1. orthorhombic Hf2ZrCoCu2Al3(0 1 0) slab in Amm2, 5.6 Å thick: HSE12s electronic density of states near the Fermi level (within about 0.2 eV) 0.556 states/eV per atom
2. tetragonal Fe2NiP(1 1 0) slab in I-4, 12.5 Å thick: DFT-r2SCAN electronic density of states near the Fermi level (within about 0.2 eV) 0.596 states/eV per atom, degree of spin polarisation around EF -49.90 %, largest on-site spin moment 2.985 Bohr magnetons
3. tetragonal Co2CuAl3(1 1 0) slab in P4/mmm, 4.0 Å thick: DFT-HSE06 electronic density of states near the Fermi level (within about 0.2 eV) 0.257 states/eV per atom, largest on-site spin moment 1.722 Bohr magnetons
4. orthorhombic SrBiAs(0 0 1) slab in Cmcm, 4.3 Å thick: DFT-r2SCAN (remark: doubtful) electronic density of states near the Fermi level (within about 0.2 eV) 0.951 states/eV per atom
5. tetragonal Mg2TiAu3(1 0 1) slab in P4/mmm, 12.1 Å thick: TM electronic density of states near the Fermi level (within about 0.2 eV) 0.579 states/eV per atom, degree of spin polarisation around EF 14.58 %, largest on-site spin moment 0.814 Bohr magnetons
6. tetragonal LaPdGe2Si in I4mm: rev-vdW-DF2 electronic density of states near the Fermi level (within about 0.2 eV) 0.272 states/eV per atom
7. tetragonal Sn4PSe3(1 0 0) slab in I4/mmm, 11.6 Å thick: HISS electronic density of states near the Fermi level (within about 0.2 eV) 0.283 states/eV per atom
8. tetragonal Ca6AuAg in I4/mmm: DFT-PBEsol electronic density of states near the Fermi level (within about 0.2 eV) 0.910 states/eV per atom, G_Hill 13.56 GPa, Hill-averaged Young's modulus 34.83 GPa, C11 42.26 GPa, C12 22.28 GPa, C13 19.37 GPa
9. tetragonal LaTi2Ga4 in I4/mmm: HISS electronic density of states near the Fermi level (within about 0.2 eV) 0.486 states/eV per atom
10. YPdBC, (100) film, about 9 Å thick (on the ordered crystal's own axes), with Pt for the outermost Pd: DFT-PBEsol electronic density of states near the Fermi level (within about 0.2 eV) 0.262 states/eV per atom
11. Ir5CoAl4, (110)-oriented slab, thickness ~8 Å, Cu replacing the outermost Co atoms: DFT-r2SCAN electronic density of states near the Fermi level (within about 0.2 eV) 0.508 states/eV per atom, degree of spin polarisation around EF 1.54 %, largest on-site spin moment 2.184 Bohr magnetons
12. tetragonal InSn(1 1 0) slab in I4_1/amd, 8.6 Å thick: rVV10 (remark: doubtful) electronic density of states near the Fermi level (within about 0.2 eV) 0.516 states/eV per atom